First-principles data

Q: What does r2SCAN ΔSCF give for an O atom (neighbours Zn at 2.09 Å (which has 5 O), In at 2.14 Å (5 O), In at 2.15 Å (4 O), In at 2.15 Å (5 O); 2.48 Å from the defect) at an O vacancy holding two H (charge 0; as two H on metals; the missing O was bonded to 3 In and 1 Zn; nearest metals Zn at 1.9 Å, In at 2.2 Å, In at 2.2 Å, In at 2.3 Å and Zn at 3.0 Å) in amorphous form of InGaZnO4 (remark: not checked against measurements; a learned potential made the glass)?
A: The O 1s core-level binding energy shift relative to the O average in the defect-free film is 0.19 eV.